crystal	system	method	remark	result
the aqueous cleavage of the Si-C bond of Si(OH)3-C≡CH (a cluster model of a low-k film, as made or after a plasma) by F⁻	3 further explicit waters, etchant at 1 mol/L, associative path	ωB97M-V/SMD//B3LYP-D4	this method missed its lab check	electronic energy of the reactant complex relative to the isolated reactants -64.7 kJ/mol; electronic energy of TS1 (Si–F bond formation) relative to the isolated reactants -49.8 kJ/mol; electronic energy ΔE of the first intermediate (an adduct) with the separated reactants as zero -67.0 kJ/mol; second-step (Si–C bond scission) transition-state electronic energy relative to the reactants at infinite separation -25.9 kJ/mol; electronic energy ΔE of intermediate 2 (after bond scission, with a new group bound to the centre) referenced to the free reactants -41.1 kJ/mol; ΔE_elec of the third TS (2 H transfers) relative to the isolated reactants -27.3 kJ/mol
the aqueous cleavage of the Si-Ge bond of Si(OH)3-GeH3 (a cluster model of SiGe) by OH⁻	3 further explicit waters, etchant at 1 mol/L, associative path	ωB97M-V/SMD//B3LYP-D4	this method missed its lab check	electronic energy of the reactant complex relative to the isolated reactants -87.9 kJ/mol; ΔEel(separated reactants → TS1, Si–O formation + H transfer) -43.0 kJ/mol; electronic energy ΔE of the first intermediate (an adduct) with the separated reactants as zero -81.7 kJ/mol; second-step (Si–Ge bond scission) transition-state electronic energy relative to the reactants at infinite separation -75.5 kJ/mol; electronic energy ΔE of intermediate 2 (after bond scission, with a new group bound to the centre) referenced to the free reactants -120.3 kJ/mol; electronic energy of TS3 (H transfer) relative to the separated reactants -90.1 kJ/mol
wet chemical oxidation of the Si-Ge bond in SiGe (cluster model Si(GeH₃)₂F-GeH₃) by HO₂⁻ in water	stepwise oxidation mechanism, 3 additional explicit waters, etchant concentration 1 mol/L	ωB97M-V/SMD//B3LYP-D4	this method missed its lab check	electronic energy of the reactant complex relative to the isolated reactants -36.6 kJ/mol; relative electronic energy of the adduct intermediate (separated reactants set to zero) -93.0 kJ/mol; electronic energy of the second transition state relative to the separated reactants (Ge-O forms, Si-Ge breaks, O-O breaks and H transfer) -56.0 kJ/mol; electronic energy of the product complex relative to the isolated reactants -514.4 kJ/mol
aqueous-phase acidic hydrolysis of the silicon–nitrogen bond by H₃O⁺ in silicon nitride modeled as the Si(NHSiH₃)₂F-NHSiH₃ cluster	explicit solvation by 3 further H2O, 1 mol dm⁻³ etchant, by an associative mechanism	ωB97M-V/SMD//B3LYP-D4	this method missed its lab check	electronic energy of the reactant complex relative to the isolated reactants -31.3 kJ/mol; electronic energy of TS1 (Si–O bond formation) relative to the isolated reactants -18.6 kJ/mol; electronic energy ΔE of the first intermediate (an adduct) with the separated reactants as zero -54.0 kJ/mol; Eel(TS2, H transfer) − Eel(separated reactants) -40.1 kJ/mol; ΔEel(separated reactants → adduct IM2) -57.6 kJ/mol; electronic energy of TS3 (H transfer) relative to the separated reactants -40.5 kJ/mol
Si–C bond cleavage by aqueous OH⁻ in the low-k organosilicate cluster model SiF₃-CH₃	explicit solvation by 3 further H2O, 1 mol dm⁻³ etchant, by an associative mechanism	ωB97M-V/SMD//B3LYP-D4	this method missed its lab check	electronic energy of the reactant complex relative to the isolated reactants -18.4 kJ/mol; ΔEel(separated reactants → TS1, Si–O formation + H transfer) -16.1 kJ/mol; relative electronic energy of the adduct intermediate (separated reactants set to zero) -120.6 kJ/mol; electronic energy of the second transition state relative to the separated reactants (Si-O forms, Si-C breaks and H transfer) 23.3 kJ/mol; electronic energy of the product complex relative to the isolated reactants -218.8 kJ/mol
Si-N bond breaking by F⁻ (aqueous, SiO_xN_y cluster model Si(OSiH₃)₃-NHSiH₃)	explicit solvation by 3 further H2O, 1 mol dm⁻³ etchant, by an associative mechanism	ωB97M-V/SMD//B3LYP-D4	this method missed its lab check	electronic energy of the reactant complex relative to the isolated reactants -39.8 kJ/mol; ΔEel(separated reactants → TS1, Si–O formation + H transfer) -7.5 kJ/mol; electronic energy ΔE of the first intermediate (an adduct) with the separated reactants as zero -20.9 kJ/mol; electronic energy ΔE of the second TS (transfer of 2 H) measured from the separated reactants 3.1 kJ/mol; ΔEel(separated reactants → adduct IM2) -58.5 kJ/mol; electronic energy at the third saddle point (forming Si···F bond) with the separated reactants taken as zero -21.8 kJ/mol
aqueous-phase hydrolysis of the Mo-O linkage by water in the MoO₂(OH)-OMoO₂OH cluster representing MoO₃	pure-water hydrolysis, 3 explicit water molecules added	ωB97M-V/SMD//B3LYP-D4	this method missed its lab check; includes the metal's uptake of water; the metal may hold too few waters; forms with a further bridge, which can be much lower, were left out	electronic energy of the reactant complex relative to the isolated reactants -63.9 kJ/mol; classical barrier height for Mo–O bond rupture relative to separated reactants -34.2 kJ/mol; electronic energy of the product complex relative to the isolated reactants -41.8 kJ/mol
aqueous oxidation of the Si-H bond of SiH-H on an edge of a ten-atom cage cut from silicon and capped with H, as on a (100) face (a cluster model of silicon) by HO2⁻	stepwise oxidation mechanism, 3 additional explicit waters, etchant concentration 1 mol/L	ωB97M-V/SMD//B3LYP-D4	this method missed its lab check	electronic energy of the reactant complex relative to the isolated reactants -32.9 kJ/mol; electronic energy of TS1 (Si–O bond formation) relative to the isolated reactants -22.4 kJ/mol; relative electronic energy of the adduct intermediate (separated reactants set to zero) -49.2 kJ/mol; electronic energy of the product complex relative to the isolated reactants -481.8 kJ/mol
aqueous cleavage of the Ge-O bond of GeH2(GeH3)-OH (a cluster model of germanium) by F⁻	explicit solvation by 3 further H2O, 1 mol dm⁻³ etchant, by an associative mechanism	ωB97M-V/SMD//B3LYP-D4	this method missed its lab check	electronic energy of the reactant complex relative to the isolated reactants -38.4 kJ/mol; relative electronic energy of the adduct intermediate (separated reactants set to zero) -22.9 kJ/mol; electronic energy of the product complex relative to the isolated reactants -23.8 kJ/mol
the aqueous cleavage of the Si-N bond of Si(NHSiH3)2F-NHSiH3 (a cluster model of silicon nitride) by NH2O⁻	3 further explicit waters, etchant at 1 mol/L, associative path	ωB97M-V/SMD//B3LYP-D4	this method missed its lab check	electronic energy of the reactant complex relative to the isolated reactants -38.8 kJ/mol; electronic energy ΔE of the first intermediate (an adduct) with the separated reactants as zero -103.2 kJ/mol; Eel(TS2, H transfer) − Eel(separated reactants) -45.4 kJ/mol; ΔEel(separated reactants → adduct IM2) -50.7 kJ/mol; E_elec(TS3, Si–N cleavage) − ΣE_elec(isolated reactants) -29.3 kJ/mol; electronic energy of the product complex relative to the isolated reactants -128.5 kJ/mol
the aqueous oxidation of the Si-H bond of SiH(SiH3)2-H (a cluster model of silicon) by H2SO5	3 further explicit waters, etchant at 1 mol/L, its parts already together, one-step oxidation	ωB97M-V/SMD//B3LYP-D4	this method missed its lab check	electronic energy of the reactant complex relative to the isolated reactants -20.9 kJ/mol; electronic energy of the product complex relative to the isolated reactants -456.9 kJ/mol
oxidation of the Ga–Sb bond in the GaSb cluster model Ga(OH)₂(H₂O)-SbH₂ by Br₂ in aqueous solution	3 further explicit waters, etchant at 1 mol/L	ωB97M-V/SMD//B3LYP-D4	this method missed its lab check; includes the metal's uptake of water; the metal may hold too few waters	electronic energy of the reactant complex relative to the isolated reactants -36.4 kJ/mol; electronic energy of the product complex relative to the isolated reactants -340.3 kJ/mol
Si-O bond breaking (Ga silicate cluster: Si(OH)₃-OGa(OH)₂(H₂O), etchant: HF, solvent: water)	explicit solvation by 3 further H2O, 1 mol dm⁻³ etchant, by an associative mechanism	ωB97M-V/SMD//B3LYP-D4	this method missed its lab check; includes the metal's uptake of water; the metal may hold too few waters; forms with a further bridge, which can be much lower, were left out	electronic energy of the reactant complex relative to the isolated reactants -80.3 kJ/mol; electronic energy of TS1 (Si–F bond formation) relative to the isolated reactants -59.5 kJ/mol; electronic energy ΔE of the first intermediate (an adduct) with the separated reactants as zero -64.1 kJ/mol; electronic energy ΔE of the second TS (transfer of 2 H) measured from the separated reactants -30.8 kJ/mol; ΔEel(separated reactants → adduct IM2) -78.1 kJ/mol; E_elec(TS3, Si–O cleavage) − ΣE_elec(isolated reactants) -54.2 kJ/mol
Si–N bond cleavage by aqueous OH⁻ in the silicon nitride cluster model SiF₃-NH₂	explicit solvation by 3 further H2O, 1 mol dm⁻³ etchant, by an associative mechanism	ωB97M-V/SMD//B3LYP-D4	this method missed its lab check	electronic energy of the reactant complex relative to the isolated reactants -26.5 kJ/mol; electronic energy of TS1 (Si–O bond formation) relative to the isolated reactants -23.9 kJ/mol; electronic energy ΔE of the first intermediate (an adduct) with the separated reactants as zero -56.3 kJ/mol; electronic energy ΔE of the second TS (transfer of 2 H) measured from the separated reactants -55.5 kJ/mol; ΔEel(separated reactants → adduct IM2) -150.7 kJ/mol; electronic energy of TS3 (H transfer) relative to the separated reactants -99.7 kJ/mol
Ge-O bond breaking by NH₃(aq) in GeO₂ modeled as a Ge(OH)₃-OGe(OH)₃ cluster	explicit solvation by 3 further H2O, 1 mol dm⁻³ etchant, by an associative mechanism	ωB97M-V/SMD//B3LYP-D4	this method missed its lab check	electronic energy of the reactant complex relative to the isolated reactants -70.2 kJ/mol; electronic energy of TS1 (Ge–N bond formation) relative to the isolated reactants -51.8 kJ/mol; electronic energy ΔE of the first intermediate (an adduct) with the separated reactants as zero -86.8 kJ/mol; electronic energy of TS2 (Ge–O bond formation) relative to separated reactants -50.1 kJ/mol; ΔEel(separated reactants → adduct IM2) -66.0 kJ/mol; ΔE_elec of the third TS (2 H transfers) relative to the isolated reactants -28.4 kJ/mol
OH⁻-mediated Si–O bond scission in the SiO₂ model cluster Si(OH)₂F-OSi(OH)₃ in water	explicit solvation by 2 further H2O, 1 mol dm⁻³ etchant, by an associative mechanism	ωB97M-V/SMD//B3LYP-D4	this method missed its lab check	electronic energy of the reactant complex relative to the isolated reactants -127.4 kJ/mol; ΔEel(separated reactants → TS1, Si–O formation + H transfer) -93.3 kJ/mol; relative electronic energy of the adduct intermediate (separated reactants set to zero) -138.4 kJ/mol; second-step (Si–O bond scission) transition-state electronic energy relative to the reactants at infinite separation -92.8 kJ/mol; electronic energy of the product complex relative to the isolated reactants -113.5 kJ/mol
the aqueous oxidation of the Si-Ge bond of Si(OSiH3)3-GeH3 (a cluster model of SiGe under its native oxide) by HO2⁻	3 further explicit waters, etchant at 1 mol/L, multistep oxidation	ωB97M-V/SMD//B3LYP-D4	this method missed its lab check	electronic energy of the reactant complex relative to the isolated reactants -30.3 kJ/mol; relative electronic energy of the adduct intermediate (separated reactants set to zero) -84.6 kJ/mol; electronic energy of the second transition state relative to the separated reactants (Ge-O forms, Si-Ge breaks, O-O breaks and H transfer) -37.2 kJ/mol; electronic energy of the product complex relative to the isolated reactants -542.2 kJ/mol
Ge-N cleavage by aqueous HF₂⁻ etchant on surface-oxidized Ge nitride (surface cluster model Ge(OH)₃-NHGe(OH)₃)	explicit solvation by 3 further H2O, 1 mol dm⁻³ etchant, by an associative mechanism	ωB97M-V/SMD//B3LYP-D4	this method missed its lab check	electronic energy of the reactant complex relative to the isolated reactants -69.2 kJ/mol; electronic energy of TS1 (Ge–F bond formation) relative to the isolated reactants -55.1 kJ/mol; electronic energy ΔE of the first intermediate (an adduct) with the separated reactants as zero -82.4 kJ/mol; Eel(TS2, H transfer) − Eel(separated reactants) -57.6 kJ/mol; ΔEel(separated reactants → adduct IM2) -111.7 kJ/mol; E_elec(TS3, Ge–N cleavage) − ΣE_elec(isolated reactants) -80.4 kJ/mol
oxidation of the Ge–Si bond in the SiGe cluster model GeH₂(OH)-SiH₃ by H₂O₂ in aqueous solution	stepwise oxidation mechanism, 3 additional explicit waters, etchant concentration 1 mol/L	ωB97M-V/SMD//B3LYP-D4	this method missed its lab check	electronic energy of the reactant complex relative to the isolated reactants -32.2 kJ/mol; Eel(TS1) − Eel(separated reactants) for Si–O bond formation with 2 H transfers 37.6 kJ/mol; electronic energy of the intermediate relative to the separated reactants (with the bond whole) -1.8 kJ/mol; electronic energy of the second transition state relative to the separated reactants (Ge-O forms, Ge-Si breaks, O-O breaks and 2 H transfers) 43.8 kJ/mol; electronic energy of the product complex relative to the isolated reactants -493.8 kJ/mol
Ge–Si bond cleavage in GeH₂(SiH₃)-SiH₃ (a cluster model of SiGe) by HF together with H₃O⁺ in aqueous solution	3 extra explicit H2O, [preassociated etchant] = 1 M, direct route, no adduct	ωB97M-V/SMD//B3LYP-D4	this method missed its lab check	electronic energy of the reactant complex relative to the isolated reactants -20.0 kJ/mol; electronic energy of the first transition state relative to the separated reactants (Ge-F forms, Ge-Si breaks and H transfer) 178.2 kJ/mol; electronic energy ΔE of the intermediate (scissile bond broken, incoming group attached to the center) with respect to the free reactants 178.0 kJ/mol; Eel(TS2, H transfer) − Eel(separated reactants) 176.3 kJ/mol; electronic energy of the product complex relative to the isolated reactants -28.6 kJ/mol
oxidation of the Si-Si bond in the silicon cluster model SiH₂(SiH₃)-SiH₃ by HOCl in aqueous solution	one-step oxidation, [etchant] = 1 M, 3 extra explicit H2O	ωB97M-V/SMD//B3LYP-D4	this method missed its lab check	electronic energy of the reactant complex relative to the isolated reactants -20.3 kJ/mol; electronic energy of the transition state relative to the separated reactants (2 Si-O bonds form, Si-Si breaks, O-Cl breaks and 2 H transfers) 56.7 kJ/mol; electronic energy of the product complex relative to the isolated reactants -453.5 kJ/mol
the aqueous cleavage of the Ga-Sb bond of GaCl2(H2O)-SbH2 (a cluster model of GaSb) by water	3 further explicit waters, in pure water, hydrolysis	ωB97M-V/SMD//B3LYP-D4	this method missed its lab check; includes the metal's uptake of water; the metal may hold too few waters	electronic energy of the reactant complex relative to the isolated reactants -52.4 kJ/mol; electronic energy of the first transition state relative to the separated reactants (H transfer) 54.6 kJ/mol; electronic energy of the intermediate relative to the separated reactants (with the bond whole and no new group other than water on the metal) 17.4 kJ/mol; second-step (Ga–Sb bond scission) transition-state electronic energy relative to the reactants at infinite separation 29.1 kJ/mol; electronic energy of the product complex relative to the isolated reactants -22.1 kJ/mol
the aqueous cleavage of the Si-C bond of Si(OH)F2-CH3 (a cluster model of a low-k organosilicate) by OH⁻	3 further explicit waters, etchant at 1 mol/L, associative path	ωB97M-V/SMD//B3LYP-D4	this method missed its lab check	electronic energy of the reactant complex relative to the isolated reactants -91.9 kJ/mol; Eel(TS1) − Eel(separated reactants) for Si–O bond formation with 2 H transfers -36.4 kJ/mol; relative electronic energy of the adduct intermediate (separated reactants set to zero) -107.0 kJ/mol; relative electronic energy of TS2 (Si–C scission with 2 H transfers, separated reactants = 0) 55.0 kJ/mol; electronic energy of the product complex relative to the isolated reactants -205.7 kJ/mol
Si–Si bond cleavage in the SiGe cluster model Si(GeH₃)(SiH₃)(OH)-SiH₃ by F⁻ in aqueous solution	explicit solvation by 3 further H2O, 1 mol dm⁻³ etchant, by an associative mechanism	ωB97M-V/SMD//B3LYP-D4	this method missed its lab check	electronic energy of the reactant complex relative to the isolated reactants -48.6 kJ/mol; electronic energy of TS1 (Si–F bond formation) relative to the isolated reactants -25.8 kJ/mol; electronic energy ΔE of the first intermediate (an adduct) with the separated reactants as zero -47.6 kJ/mol; ΔE‡_elec (separated reactants → TS2, Si–Si bond rupture) -9.0 kJ/mol; electronic energy ΔE of intermediate 2 (after bond scission, with a new group bound to the centre) referenced to the free reactants -5.7 kJ/mol; electronic energy of TS3 (H transfer) relative to the separated reactants 1.6 kJ/mol
oxidation of SiH₂(OH)–SnH₃ (SiGeSn model cluster) at the Si–Sn bond by CH3COOOH(aq)	stepwise oxidation mechanism, 3 additional explicit waters, etchant concentration 1 mol/L	ωB97M-V/SMD//B3LYP-D4	this method missed its lab check	electronic energy of the reactant complex relative to the isolated reactants -39.9 kJ/mol; Eel(TS1) − Eel(separated reactants) for Si–O bond formation with 2 H transfers 10.7 kJ/mol; relative electronic energy of the adduct intermediate (separated reactants set to zero) 5.4 kJ/mol; electronic energy of the second transition state relative to the separated reactants (Sn-O forms, Si-Sn breaks, O-O breaks and H transfer) 19.6 kJ/mol; electronic energy of the product complex relative to the isolated reactants -510.1 kJ/mol
oxidation of the Ga–P bond in the GaP cluster model GaCl₂(H₂O)-PH₂ by H₂O₂ in aqueous solution	stepwise oxidation mechanism, 3 additional explicit waters, etchant concentration 1 mol/L	ωB97M-V/SMD//B3LYP-D4	this method missed its lab check; includes the metal's uptake of water; the metal may hold too few waters	electronic energy of the reactant complex relative to the isolated reactants -51.0 kJ/mol; electronic energy of the first intermediate relative to the separated reactants (with the bond whole and no new group other than water on the metal after the oxidant has split) -387.8 kJ/mol; Eel(TS2, H transfer) − Eel(separated reactants) -370.3 kJ/mol; electronic energy of the second intermediate relative to the separated reactants (with the bond whole and no new group other than water on the metal after the oxidant has split) -375.3 kJ/mol; electronic energy at the third saddle point (forming Ga···O bond) with the separated reactants taken as zero -365.8 kJ/mol; electronic energy of the third intermediate relative to the separated reactants (with the bond whole and a new group other than water on the metal after the oxidant has split) -371.6 kJ/mol
acetic acid-induced Si–O scission in Si(OSiH₃)₃-OH (a cluster mimicking SiO₂) in aqueous medium	explicit solvation by 3 further H2O, 1 mol dm⁻³ etchant, by an associative mechanism	ωB97M-V/SMD//B3LYP-D4	this method missed its lab check	electronic energy of the reactant complex relative to the isolated reactants -50.7 kJ/mol; ΔEel(separated reactants → TS1, Si–O formation + H transfer) 1.3 kJ/mol; relative electronic energy of the adduct intermediate (separated reactants set to zero) -16.2 kJ/mol; second-step (Si–O bond scission) transition-state electronic energy relative to the reactants at infinite separation -3.8 kJ/mol; electronic energy of the product complex relative to the isolated reactants -21.8 kJ/mol
aqueous cleavage of the Zn-O bond of Zn(OH)(H2O)2-OSn(OH)3 (a cluster model of an oxide of In, Ga, Zn or Sn, such as IGZO or ITO) by oxalic acid	3 additional explicit water molecules, 1 M etchant, pathway in which the metal first binds the incoming group	ωB97M-V/SMD//B3LYP-D4	this method missed its lab check; includes the metal's uptake of water; the metal may hold too few waters; forms with a further bridge, which can be much lower, were left out	electronic energy of the reactant complex relative to the isolated reactants -209.0 kJ/mol; electronic energy of TS1 (Zn–O bond formation) relative to the isolated reactants -200.7 kJ/mol; ΔEel(INT1, bond intact, new non-aqua ligand on the metal) vs. separated reactants -230.6 kJ/mol; Eel(INT2) − Eel(separated reactants) with the bond intact and a new non-H2O ligand on the metal -213.9 kJ/mol; E_elec(TS3, Zn–O cleavage) − ΣE_elec(isolated reactants) -203.6 kJ/mol; electronic energy of the product complex relative to the isolated reactants -207.7 kJ/mol
HF-mediated Si–O bond breaking with H₃O⁺ participation in the oxidized-SiGe model compound SiF₃-OGe(OH)₃ in water	3 more waters included explicitly, 1 mol dm⁻³ etchant with its components already associated, proceeds associatively	ωB97M-V/SMD//B3LYP-D4	this method missed its lab check	electronic energy of the reactant complex relative to the isolated reactants -48.0 kJ/mol; ΔEel(separated reactants → TS1, Si–F formation + H transfer) -39.4 kJ/mol; electronic energy ΔE of the first intermediate (an adduct) with the separated reactants as zero -81.6 kJ/mol; electronic energy of TS2 (Si–O bond formation) relative to separated reactants -57.2 kJ/mol; ΔEel(separated reactants → adduct IM2) -63.2 kJ/mol; electronic energy of TS3 (H transfer) relative to the separated reactants -63.6 kJ/mol
Ge-Si bond breaking by HCl(aq) in SiGe modeled as a Ge(SiH₃)(OH)₂-SiH₃ cluster	3 extra explicit H2O, [preassociated etchant] = 1 M, direct route, no adduct	ωB97M-V/SMD//B3LYP-D4	this method missed its lab check	electronic energy of the reactant complex relative to the isolated reactants -53.8 kJ/mol; electronic energy of the first transition state relative to the separated reactants (Ge-Cl forms and Ge-Si breaks) 89.6 kJ/mol; electronic energy ΔE of the intermediate (scissile bond broken, incoming group attached to the center) with respect to the free reactants 88.6 kJ/mol; electronic energy ΔE of the second TS (transfer of 2 H) measured from the separated reactants 97.5 kJ/mol; electronic energy of the product complex relative to the isolated reactants -69.0 kJ/mol
aqueous Si-N bond scission in Si(NHSiH₃)₃-NH₂ (a cluster representing silicon nitride) by HF in the presence of H₃O⁺	3 more waters included explicitly, 1 mol dm⁻³ etchant with its components already associated, proceeds associatively	ωB97M-V/SMD//B3LYP-D4	this method missed its lab check	electronic energy of the reactant complex relative to the isolated reactants -97.3 kJ/mol; Eel(TS1) − Eel(separated reactants) for Si–F bond formation with 2 H transfers -85.9 kJ/mol; electronic energy ΔE of the first intermediate (an adduct) with the separated reactants as zero -139.5 kJ/mol; Eel(TS2, H transfer) − Eel(separated reactants) -132.1 kJ/mol; ΔEel(separated reactants → adduct IM2) -164.4 kJ/mol; E_elec(TS3, Si–N cleavage) − ΣE_elec(isolated reactants) -103.7 kJ/mol
SiON wet-etch step in which HF₂⁻ cleaves the Si-N bond of the model cluster Si(OSiH₃)₂(OH)-NHSiH₃ in water	explicit solvation by 3 further H2O, 1 mol dm⁻³ etchant, by an associative mechanism	ωB97M-V/SMD//B3LYP-D4	this method missed its lab check	electronic energy of the reactant complex relative to the isolated reactants -46.9 kJ/mol; electronic energy of TS1 (Si–F bond formation) relative to the isolated reactants -14.1 kJ/mol; relative electronic energy of the adduct intermediate (separated reactants set to zero) -77.1 kJ/mol; second-step (Si–N bond scission) transition-state electronic energy relative to the reactants at infinite separation -60.6 kJ/mol; electronic energy of the product complex relative to the isolated reactants -84.2 kJ/mol